| crystal | method | remark | result |
|---|---|---|---|
| decomposition of surface-bound MoO2Cl2 to surface-bound MoOCl2 and oxygen adatom on Mo(111) | harmonic transition-state theory on rev-vdW-DF2 | this method missed its lab check on barriers; it probably has a faster way to split | log10 of the forward rate constant in s⁻¹ (200 °C) 7.3; log10 of the forward rate constant in s⁻¹ (300 °C) 8.3; log10 of the forward rate constant in s⁻¹ (400 °C) 9.1; log10 of the backward rate constant in s⁻¹ (300 °C, per site at unit coverages) 6.4; log10 of the reaction probability per collision from the gas (300 °C) 0.0 |
| decomposition of surface-bound CCO to surface-bound C2 and oxygen adatom on Ru(10-15) | harmonic transition-state theory on optB88-vdW//rev-vdW-DF2 | the same calculation in rev-vdW-DF2 missed its lab check on barriers | log10 of the forward rate constant in s⁻¹ (200 °C) 1.4; log10 of the forward rate constant in s⁻¹ (300 °C) 3.5; log10 of the forward rate constant in s⁻¹ (400 °C) 4.9; log10 of the backward rate constant in s⁻¹ (300 °C, per site at unit coverages) -5.1 |